Relaxed structures from a DFT study of these cases:
- atomic Si on the stepped Rh(211) surface; 1.4 Si atoms/nm²
- subsurface interstitial Si under the stepped Rh(211) surface; 1.4 Si atoms/nm²

They can include metastable forms, forms that only their symmetry keeps from distorting, and reference structures, such as a clean host or a free molecule. Many lattices were held, and may come from another functional. Learned potentials proposed many of the starting structures, and made any amorphous part.

A slab (56 Rh and 1 Si atoms), relaxed in rev-vdW-DF2 with the first 16 atoms held:
57
Lattice="8.5123 0 0 -1.7025 8.3403 0 0 0 23.6" pbc="T T F"
Rh 4.256 1.738 5.5
Rh 5.959 3.823 5.5
Rh -0.851 5.908 5.5
Rh 0.851 7.993 5.5
Rh 6.81 1.39 6.277
Rh 0 3.475 6.277
Rh 1.702 5.56 6.277
Rh 3.405 7.645 6.277
Rh 0.851 1.042 7.054
Rh 2.554 3.128 7.054
Rh 4.256 5.213 7.054
Rh 5.959 7.298 7.054
Rh 3.405 0.695 7.831
Rh 5.107 2.78 7.831
Rh 6.81 4.865 7.831
Rh 0 6.95 7.831
Rh 5.976 0.334 8.579
Rh 7.678 2.419 8.58
Rh 0.868 4.503 8.579
Rh 2.567 6.592 8.579
Rh 1.714 2.079 9.372
Rh 3.419 4.166 9.365
Rh 5.115 6.242 9.365
Rh -1.694 8.33 9.372
Rh 4.268 1.73 10.144
Rh 5.967 3.816 10.147
Rh -0.841 5.898 10.144
Rh 0.86 7.985 10.151
Rh 6.816 1.386 10.911
Rh 0.005 3.47 10.911
Rh 1.708 5.561 10.9
Rh 3.405 7.639 10.9
Rh 0.853 1.041 11.677
Rh 2.563 3.145 11.665
Rh 4.259 5.211 11.693
Rh 5.944 7.285 11.665
Rh 3.391 0.698 12.472
Rh 5.098 2.784 12.462
Rh 6.805 4.873 12.462
Rh -0.005 6.963 12.472
Rh 5.97 0.334 13.224
Rh 7.677 2.42 13.225
Rh 0.867 4.509 13.224
Rh 2.557 6.6 13.225
Rh 1.755 2.11 14.011
Rh 6.796 8.284 14.011
Rh 3.427 4.171 14.06
Rh 5.111 6.233 14.06
Rh 4.275 1.741 14.75
Rh -0.85 5.889 14.75
Rh 5.98 3.805 14.76
Rh 0.806 8.03 14.89
Rh 6.818 1.369 15.499
Rh 0.023 3.471 15.499
Rh 1.666 5.596 15.459
Rh 3.363 7.674 15.459
Si 0.717 1.152 15.916

A slab (56 Rh and 1 Si atoms), relaxed in rev-vdW-DF2 with the first 16 atoms held:
57
Lattice="8.5123 0 0 -1.7025 8.3403 0 0 0 23.6" pbc="T T F"
Rh 4.256 1.738 5.5
Rh 5.959 3.823 5.5
Rh -0.851 5.908 5.5
Rh 0.851 7.993 5.5
Rh 6.81 1.39 6.277
Rh 0 3.475 6.277
Rh 1.702 5.56 6.277
Rh 3.405 7.645 6.277
Rh 0.851 1.042 7.054
Rh 2.554 3.128 7.054
Rh 4.256 5.213 7.054
Rh 5.959 7.298 7.054
Rh 3.405 0.695 7.831
Rh 5.107 2.78 7.831
Rh 6.81 4.865 7.831
Rh 0 6.95 7.831
Rh 5.977 0.332 8.577
Rh 7.68 2.417 8.581
Rh 0.87 4.503 8.577
Rh 2.565 6.594 8.585
Rh 1.72 2.081 9.378
Rh 3.418 4.171 9.361
Rh 5.11 6.242 9.361
Rh -1.695 8.324 9.378
Rh 4.268 1.742 10.133
Rh 5.961 3.821 10.144
Rh -0.853 5.896 10.133
Rh 0.859 7.986 10.16
Rh 6.805 1.393 10.905
Rh -0.005 3.479 10.905
Rh 1.706 5.558 10.899
Rh 3.408 7.642 10.9
Rh 0.847 1.046 11.678
Rh 2.555 3.132 11.691
Rh 4.268 5.203 11.687
Rh 5.955 7.296 11.691
Rh 3.387 0.689 12.509
Rh 5.098 2.781 12.461
Rh 6.807 4.874 12.461
Rh 0.003 6.971 12.51
Rh 5.965 0.332 13.219
Rh 7.665 2.429 13.221
Rh 0.867 4.514 13.218
Rh 2.572 6.588 13.199
Rh 1.737 2.131 13.999
Rh 6.771 8.298 13.998
Rh 3.431 4.17 14.056
Rh 5.113 6.229 14.057
Rh 4.281 1.747 14.776
Rh 5.981 3.804 14.765
Rh -0.854 5.883 14.777
Si 0.882 7.966 14.756
Rh 6.836 1.367 15.48
Rh 0.026 3.454 15.481
Rh 1.632 5.676 15.456
Rh 3.272 7.693 15.455
Rh 0.997 0.922 16.078

A slab (56 Rh and 1 Si atoms), relaxed in rev-vdW-DF2 with the first 16 atoms held:
57
Lattice="8.5123 0 0 -1.7025 8.3403 0 0 0 23.6" pbc="T T F"
Rh 4.256 1.738 5.5
Rh 5.959 3.823 5.5
Rh -0.851 5.908 5.5
Rh 0.851 7.993 5.5
Rh 6.81 1.39 6.277
Rh 0 3.475 6.277
Rh 1.702 5.56 6.277
Rh 3.405 7.645 6.277
Rh 0.851 1.042 7.054
Rh 2.554 3.128 7.054
Rh 4.256 5.213 7.054
Rh 5.959 7.298 7.054
Rh 3.405 0.695 7.831
Rh 5.107 2.78 7.831
Rh 6.81 4.865 7.831
Rh 0 6.95 7.831
Rh 5.975 0.336 8.578
Rh 7.679 2.419 8.581
Rh 0.868 4.505 8.581
Rh 2.569 6.595 8.577
Rh 3.419 4.172 9.35
Rh 1.712 2.077 9.38
Rh 5.113 6.247 9.367
Rh -1.698 8.331 9.365
Rh 4.264 1.732 10.144
Rh 5.963 3.817 10.144
Rh -0.846 5.908 10.147
Rh 0.857 7.993 10.151
Rh 6.815 1.39 10.908
Rh 0.004 3.473 10.908
Rh 1.711 5.563 10.898
Rh 3.419 7.639 10.903
Rh 0.859 1.054 11.734
Rh 2.561 3.136 11.682
Rh 4.266 5.208 11.682
Rh 5.96 7.306 11.69
Rh 3.385 0.7 12.482
Rh 5.092 2.782 12.468
Rh 6.8 4.871 12.459
Rh -0.007 6.963 12.456
Rh 5.956 0.349 13.222
Rh 7.679 2.422 13.215
Rh 0.867 4.503 13.229
Rh 2.585 6.58 13.203
Si 1.829 2.234 13.887
Rh 3.426 4.176 14.069
Rh 5.129 6.253 14.06
Rh 6.789 8.3 14.056
Rh 5.948 3.808 14.747
Rh 4.203 1.742 14.784
Rh -0.859 5.905 14.753
Rh 0.874 7.925 14.803
Rh 3.384 7.68 15.448
Rh 6.837 1.402 15.477
Rh -0.051 3.535 15.45
Rh 1.672 5.588 15.451
Rh 1.101 1.34 15.869

A slab (56 Rh and 1 Si atoms), relaxed in rev-vdW-DF2 with the first 16 atoms held:
57
Lattice="8.5123 0 0 -1.7025 8.3403 0 0 0 23.6" pbc="T T F"
Rh 4.256 1.738 5.5
Rh 5.959 3.823 5.5
Rh -0.851 5.908 5.5
Rh 0.851 7.993 5.5
Rh 6.81 1.39 6.277
Rh 0 3.475 6.277
Rh 1.702 5.56 6.277
Rh 3.405 7.645 6.277
Rh 0.851 1.042 7.054
Rh 2.554 3.128 7.054
Rh 4.256 5.213 7.054
Rh 5.959 7.298 7.054
Rh 3.405 0.695 7.831
Rh 5.107 2.78 7.831
Rh 6.81 4.865 7.831
Rh 0 6.95 7.831
Rh 5.929 0.332 8.61
Rh 7.67 2.466 8.609
Rh 0.913 4.485 8.588
Rh 2.596 6.555 8.594
Rh 8.402 0.093 9.175
Rh 1.708 2.066 9.442
Rh 3.431 4.15 9.407
Rh 5.131 6.257 9.448
Rh -0.819 5.684 10.092
Rh 1.057 8.008 10.1
Rh 4.285 1.747 10.2
Rh 5.954 3.788 10.201
Rh 6.851 1.353 11
Rh 0.018 3.455 10.999
Rh 1.728 5.538 10.992
Rh 3.418 7.633 10.996
Si -0.934 7.682 11.036
Rh 2.613 3.134 11.765
Rh 4.258 5.149 11.763
Rh 0.887 1.287 12.035
Rh 5.704 7.21 12.055
Rh 5.106 2.782 12.547
Rh 3.409 0.694 12.564
Rh 6.814 4.865 12.56
Rh 0.128 6.85 12.797
Rh 0.909 4.445 13.334
Rh 2.641 6.562 13.335
Rh 5.926 0.4 13.391
Rh 7.615 2.451 13.384
Rh 3.435 4.148 14.173
Rh -1.684 8.327 14.279
Rh 1.756 2.093 14.363
Rh 5.112 6.199 14.386
Rh 4.266 1.75 14.903
Rh 5.955 3.81 14.898
Rh -0.86 5.87 14.926
Rh 0.89 8.013 14.928
Rh 6.774 1.424 15.623
Rh -0.021 3.491 15.607
Rh 1.695 5.567 15.574
Rh 3.386 7.668 15.609

A slab (56 Rh and 1 Si atoms), relaxed in rev-vdW-DF2 with the first 16 atoms held:
57
Lattice="8.5123 0 0 -1.7025 8.3403 0 0 0 23.6" pbc="T T F"
Rh 4.256 1.738 5.5
Rh 5.959 3.823 5.5
Rh -0.851 5.908 5.5
Rh 0.851 7.993 5.5
Rh 6.81 1.39 6.277
Rh 0 3.475 6.277
Rh 1.702 5.56 6.277
Rh 3.405 7.645 6.277
Rh 0.851 1.042 7.054
Rh 2.554 3.128 7.054
Rh 4.256 5.213 7.054
Rh 5.959 7.298 7.054
Rh 3.405 0.695 7.831
Rh 5.107 2.78 7.831
Rh 6.81 4.865 7.831
Rh 0 6.95 7.831
Rh 5.975 0.34 8.577
Rh 7.675 2.417 8.577
Rh 0.869 4.502 8.582
Rh 2.573 6.588 8.581
Rh 1.71 2.072 9.383
Rh 3.422 4.162 9.381
Rh 5.122 6.252 9.368
Rh -1.697 8.327 9.367
Rh -0.844 5.902 10.139
Rh 0.852 7.987 10.143
Rh 4.272 1.731 10.163
Rh 5.966 3.813 10.162
Rh 6.803 1.394 10.907
Rh 0 3.476 10.898
Rh 1.706 5.558 10.904
Rh 3.411 7.643 10.896
Rh 0.845 1.051 11.703
Rh 2.583 3.124 11.697
Rh 4.262 5.192 11.71
Rh 5.963 7.296 11.686
Rh 3.393 0.703 12.453
Si 5.101 2.786 12.502
Rh 6.797 4.866 12.454
Rh -0.009 6.954 12.456
Rh 5.948 0.361 13.197
Rh 7.638 2.433 13.194
Rh 0.858 4.509 13.202
Rh 2.564 6.599 13.211
Rh 1.692 2.052 14.043
Rh 3.437 4.185 14.04
Rh -1.694 8.322 14.045
Rh 5.126 6.252 14.055
Rh 4.254 1.77 14.722
Rh 5.955 3.818 14.711
Rh -0.85 5.905 14.743
Rh 0.854 7.965 14.756
Rh 6.769 1.42 15.441
Rh 3.377 7.688 15.439
Rh -0.017 3.466 15.46
Rh 1.681 5.575 15.461
Rh 2.477 3.209 16.17
